Computed values

At the r²SCAN on r²SCAN+rVV10 geometries level, a C atom (in a molecule with no bond to the surface; bonded to 3 H and N; one of 2 alike) of intact adsorbed SiH3(NMe2) on α-cristobalite SiO2(101) with 4.9 Q³ silanols/nm² (surface coverage 0.61 nm⁻²) shows a Bader atomic charge q(C) in the electronic ground state of 0.35 e, a net Bader charge of the core-ionized carbon atom, core-hole charge included of -0.76 e, an increase in the adsorbate's Bader electron population with the core hole (an overestimate of the charge transfer) of 0.06 and a max–min spread in initial-state C 1s chemical shifts among like atoms of 0.12 eV.